DFT results

Ge3C (space group R-3m) by MACE-MPA-0 (machine-learned potential) => bulk modulus 65 GPa
Cr1 Ge1 Ta1, thin film exposing the (10-10) face, about 12 Å thick (on the ordered crystal's own axes) by HISS => density of states within about 0.2 eV of the Fermi level 0.210 states/eV per atom, spin polarisation near the Fermi level -17.39 %, largest spin moment on one atom 3.162 μB
Hf5 N6 Ti1 (space group P2/m), neutral V_Hf center (site 2 of 3), 24-atom cell by r2SCAN meta-GGA => density of states within about 0.4 eV of the Fermi level 0.287 states/eV per atom
ScCu4P2 (space group P42/mnm), neutral P-on-Cu antisite, 28-atom cell by r2SCAN meta-GGA => mean outward shift of the defect site's first shell of neighbours 0.041 Å, largest shift of a host atom 0.445 Å
Mn2 Zn1 Zr3 (1 1 0) (space group P4/mmm), 9.0 Å film by r2SCAN meta-GGA => work function 4.1 eV
Ac1 Cs1 Te2 (11-20) (space group R-3m), 9.7 Å film by DFT (PBEsol) => computed band gap 1.8 eV
modified-fluorite ruthenium dioxide, P_Ru center, 1 in 8 by HSE06 hybrid DFT => substitution energy -1.1 eV
InSn (space group P-6m2), Pb substituting for In, 1 in 18 by DFT (PBEsol) (remark: doubtful) => density of states within about 0.4 eV of the Fermi level 0.493 states/eV per atom